Q: What does r²SCAN+rVV10 give for SnGe2Si2 (space group I-4)?
A: The compression modulus is 75 GPa.

Q: What does HSE06 give for K5La4HO8 (space group P-1)?
A: The theoretical Eg is 4.18 eV.

Q: What does r2SCAN give for a (22-1) slab of N2O3Zr8 (space group C2/m, No. 12)?
A: The vacuum work function is 3.47 eV.

Q: What does r2SCAN give for O3RaSn (space group P6_3/mmc, No. 194)?
A: The theoretical Eg is 2.34 eV.

Task: estimate the r2SCAN result for the (01-12) surface of Zr9C6As4 (space group R-3m).
Answer: vacuum work function 4.08 eV

Q: What does HSE06 give for sinhalite (AlBMgO4)?
A: The magnetization M is 0.00 μ_B/atom.

Task: estimate the r2SCAN result for Hf2KLaO12Te2 (space group P-3, No. 147).
Answer: density 5.93 g/cm³, formation energy ΔEcp relative to the most competing phases 46 meV/atom and cohesive energy (E_coh) 5.59 eV atom⁻¹

Q: What does HSE06 give for F20GeZn9 (space group C2/m, No. 12)?
A: The magnetization M is 0.00 μ_B/atom.

Q: What does r²SCAN+U+rVV10 give for the (001) surface of NaNi2AlO6 (space group P2/m) (no spin)?
A: The surface energy σ is 0.24 J/m^2.

Task: estimate the r2SCAN result for HfLaO7SrTa (space group Imma, No. 74).
Answer: density 7.53 g/cm³, formation energy ΔEcp relative to the most competing phases -12 meV/atom and cohesive energy (E_coh) 7.23 eV atom⁻¹

Q: What does r²SCAN+rVV10 give for In4GeTe3Se (space group Pa-3)?
A: The magnetization M is 0.00 μ_B/atom.

Task: estimate the r2SCAN result for O3PbTc (space group C222_1, No. 20).
Answer: E_f -1.46 eV atom⁻¹

Task: estimate the HSE06 result for Al2Ba3Bi2O3 (space group R32, No. 155).
Answer: theoretical Eg^dir 2.10 eV and theoretical E_gap with SO coupling 1.50 eV

Task: estimate the r²SCAN+U result for HgMn4O24Te4Y2 (space group P-1, No. 2).
Answer: max. atomic moment 2.56 μB, μ0M 0.00 T and energy change from FM to the most stable non-FM ordering -1 meV per magnetic atom

Task: estimate the r2SCAN result for ordered Ba2.5Sr0.5MgSi2O8 (space group P3m1, No. 156).
Answer: magnetization M 0.00 μ_B/atom

Q: What does r2SCAN give for Fe2Co2BeAs2 (space group I4/m)?
A: The magnetization M is 0.00 μ_B/atom.

Q: What does HSE06 give for Ag3Cl8KZn2 (space group P2_1/m, No. 11)?
A: The theoretical Eg^dir is 3.89 eV.

Q: What does HSE06 give for Zn2PtO4 (space group P4122)?
A: The theoretical Eg is 3.50 eV.

Task: estimate the HSE06 result for AlGd3O6 (space group Cmc2_1, No. 36).
Answer: theoretical Eg^dir 5.93 eV

Q: What does r2SCAN give for Ge2SbTeZr2 (space group P4/nmm, No. 129)?
A: The density is 7.16 g/cm³, the cohesive energy (E_coh) is 4.77 eV atom⁻¹ and the density of states at the Fermi level is 0.223 per eV per atom.

Task: estimate the r2SCAN result for KNi2P3Te2Zr4 (space group R-3m, No. 166).
Answer: density 6.02 g/cm³, formation energy ΔEcp relative to the most competing phases 20 meV/atom, cohesive energy (E_coh) 5.25 eV atom⁻¹ and density of states at the Fermi level 0.38 per eV per atom

Q: What does r²SCAN+U give for 3R delafossite CuO2Y?
A: The magnetization M is 0.00 μ_B/atom.

Q: What does r2SCAN give for CsAcTh2Te4 (space group R-3m)?
A: The atomic volume is 37.7 Å3/atom.

Q: What does r²SCAN+rVV10 give for CuAlS2 (copper aluminum disulfide) (space group P-4m2, No. 115)?
A: The shear modulus is 37 GPa and the tensile modulus is 98 GPa.